First-principles data

- GaRh4Si3 (R3): r2SCAN elastic constant (C11) 309 GPa, elastic constant (C12) 153 GPa, elastic constant (C13) 131 GPa, elastic constant (C33) 283 GPa, elastic constant (C44) 76.9 GPa, elastic constant (C14) -14.1 GPa
- Na3ZnIn3Cl8 (R-3m): r²SCAN+rVV10 formation energy -1.5 eV per atom
- Y4Ca3Te8 (C2/m): r²SCAN+rVV10 nearest neighbours (Y–Te) 3.06 Å, nearest neighbours (Ca–Te) 3.09 Å
- Mg3Zn2In (Cmmm): r2SCAN interband ε2 (3 eV) 7.7, interband ε2 (5 eV) 1.1
- Ag2NiMg8 (C2/m): r2SCAN states at the Fermi level 0.35 per eV per atom
- UHoSe4 (C2/m): r²SCAN+rVV10 sizes of spin moments without 4f moments (with spin-orbit coupling, U) 1.28 μB
- Cs2KAuO2 (P42/mnm): HSE06 theoretical least direct gap 2.82 eV, theoretical band gap with spin-orbit coupling 2.67 eV, theoretical least direct gap with spin-orbit coupling 2.76 eV
- Zn2Ir3Ti2 (C2/m): r2SCAN nearest neighbours (Zn–Zn) 2.51 Å, nearest neighbours (Ti–Ir) 2.56 Å, nearest neighbours (Ir–Zn) 2.57 Å